First-principles data

Within scalar-relativistic r2SCAN, an isolated pair of neutral Na and Co atoms (lowest electronic state found, classical scattering by the repulsive part of the potential, Co striking Na at rest, by laboratory energy) (remark: not checked against measurements) is found to have a nuclear stopping cross section at 356 eV of 386 eV Å², a nuclear stopping cross section at 1069 eV of 657 eV Å², a nuclear stopping cross section at 3563 eV of 1030 eV Å² and a nuclear stopping cross section at 10690 eV of 1430 eV Å².

an isolated pair of neutral N and Si atoms (lowest electronic state found, classical scattering by the repulsive part of the potential, Si striking N at rest, by laboratory energy) was studied in scalar-relativistic r2SCAN (remark: not checked against measurements; the basis may hold a barely bound electron too tightly), where its nuclear stopping cross section at 9015 eV equals 624 eV Å².

the isolated neutral Co–W diatomic system (Co → W (at rest), vs. E$_{lab}$, classical scattering on the repulsive part of V(r), lowest state found) was studied in scalar-relativistic r2SCAN (remark: not checked against measurements), where its nuclear stopping cross section at 132 eV equals 189 eV Å², its nuclear stopping cross section at 396 eV equals 379 eV Å², its nuclear stopping cross section at 1321 eV equals 749 eV Å² and its nuclear stopping cross section at 3962 eV equals 1260 eV Å².

an isolated pair of neutral He and B atoms (lowest electronic state found, classical scattering by the repulsive part of the potential, B striking He at rest, by laboratory energy) was studied in scalar-relativistic r2SCAN (remark: not checked against measurements), where its nuclear stopping cross section at 370 eV equals 82.8 eV Å², its nuclear stopping cross section at 1110 eV equals 96.9 eV Å² and its nuclear stopping cross section at 3701 eV equals 80.0 eV Å².

Within scalar-relativistic r2SCAN, the isolated neutral B–Au diatomic system (B → Au (at rest), vs. E$_{lab}$, classical scattering on the repulsive part of V(r), lowest state found) (remark: not checked against measurements) is found to have a nuclear stopping cross section at 105 eV of 27.0 eV Å², a nuclear stopping cross section at 316 eV of 48.8 eV Å², a nuclear stopping cross section at 1055 eV of 78.7 eV Å² and a nuclear stopping cross section at 3165 eV of 107 eV Å².

the isolated neutral As–Ag diatomic system (As → Ag (at rest), vs. E$_{lab}$, classical scattering on the repulsive part of V(r), lowest state found) was studied in scalar-relativistic r2SCAN (remark: not checked against measurements), where its nuclear stopping cross section at 169 eV equals 366 eV Å², its nuclear stopping cross section at 508 eV equals 716 eV Å², its nuclear stopping cross section at 1695 eV equals 1310 eV Å² and its nuclear stopping cross section at 5084 eV equals 2070 eV Å².

Within scalar-relativistic r2SCAN, the isolated neutral He–Lu diatomic system (Lu → He (at rest), vs. E$_{lab}$, classical scattering on the repulsive part of V(r), lowest state found) (remark: not checked against measurements) is found to have a nuclear stopping cross section at 4471 eV of 336 eV Å², a nuclear stopping cross section at 13414 eV of 516 eV Å², a nuclear stopping cross section at 44713 eV of 738 eV Å² and a nuclear stopping cross section at 134140 eV of 897 eV Å².

Within scalar-relativistic r2SCAN, the isolated neutral Mn–Cu diatomic system (Mn → Cu (at rest), vs. E$_{lab}$, classical scattering on the repulsive part of V(r), lowest state found) (remark: not checked against measurements) is found to have a nuclear stopping cross section at 186 eV of 302 eV Å², a nuclear stopping cross section at 559 eV of 552 eV Å², a nuclear stopping cross section at 1865 eV of 980 eV Å² and a nuclear stopping cross section at 5594 eV of 1560 eV Å².